{"compound": "silver antimony sulfide (AgSbS2)", "space_group": "Pnma", "system": "(1 0 0) surface plane, 12.4 Å thick layer", "method": "optPBE-vdW", "remark": "doubtful: it includes the strain energy of another functional's geometry", "surface formation energy [J m⁻²]": 0.43}
{"compound": "In3NiRh2", "space_group": "P-3m1", "method": "WC", "remark": "doubtful: it includes the strain energy of another functional's geometry", "formation energy from the elements [eV atom⁻¹]": -0.25}
{"compound": "InGaPAs", "space_group": "Pm", "system": "neutral Ga vacancy (site 3 of 3), 24-atom cell, from the pure elements", "method": "MACE-MPA-0 (machine-learned potential)", "formation enthalpy [eV]": 2.82}
{"compound": "CoSi3Zr3", "space_group": "C2/m", "method": "DFT-r2SCAN", "electronic density of states near the Fermi level (within about 0.4 eV) [states/eV per atom]": 0.510}
{"compound": "LuO24Sr11", "space_group": "Amm2", "method": "DFT-HSE06", "remark": "doubtful", "theoretical largest spacing between adjacent energy levels near the Fermi level [eV]": 2.978}
{"compound": "Rh2ScSi2(1 0 0) surface", "space_group": "I4/mmm", "system": "7.9 Å thick layer", "method": "HSE03", "remark": "doubtful: it includes the strain energy of another functional's geometry", "surface formation energy [J m⁻²]": 2.11}
{"compound": "Ba2LaO6Ta", "space_group": "R-3", "system": "N dopant on an O site (NO), on 1 of 18 sublattice sites", "method": "TM", "remark": "doubtful: it includes the strain energy of another functional's geometry", "substitution energy [eV]": 5.26}
{"compound": "YPdAs", "space_group": "P4/nmm", "method": "rev-vdW-DF2", "electronic density of states near the Fermi level (within about 0.4 eV) [states/eV per atom]": 0.152}
{"compound": "RbCdInIBr5", "space_group": "P1", "method": "DFT-PBEsol", "Hill-averaged shear modulus GH [GPa]": 4.31, "VRH-averaged elastic modulus E [GPa]": 11.56, "frequency of the highest optical mode at Γ in the computed cell [1/cm]": 182.4, "VRH Poisson's ratio": 0.341, "longitudinal acoustic velocity (polycrystalline average) [km/s]": 2.072, "aggregate shear-wave velocity VS [km/s]": 1.018}
{"compound": "Ni2SnZr2", "space_group": "P42/mnm", "method": "DFT-PBEsol", "electronic density of states near the Fermi level (within about 0.4 eV) [states/eV per atom]": 0.569}
{"compound": "GaInSe3", "space_group": "Cmc21", "system": "atomically thin sheet, 1-layer slab", "method": "r²SCAN+D3(BJ)", "electron affinity [eV]": 4.62}
{"compound": "HfSiTa", "space_group": "P4/nmm", "method": "DFT-PBEsol", "remark": "without LO-TO splitting", "top zone-centre optical mode [1/cm]": 369}
{"compound": "sodium tetraiodoaluminate (NaAlI4)", "space_group": "I-4", "system": "(1 0 0) surface plane, 17.8 Å thick layer", "method": "MS1", "valence band maximum below the vacuum level [eV]": 6.76}
{"compound": "Ti4ZnInN2", "space_group": "P-6m2", "system": "neutral In vacancy, 32-atom cell", "method": "DFT-HSE06", "electronic density of states near the Fermi level (within about 0.4 eV) [states/eV per atom]": 0.393}
{"compound": "AgCuAl2Te4", "space_group": "I-42m", "system": "(100) surface, 9.1 Å film", "method": "DFT-r2SCAN", "valence band maximum below the vacuum level [eV]": 5.21}
{"compound": "Y2ZnSb4", "space_group": "P-4m2", "system": "neutral Zn-on-Sb antisite (site 2 of 3), 28-atom cell, from the pure elements", "method": "DFT-PBEsol", "remark": "doubtful", "formation enthalpy [eV]": 0.66}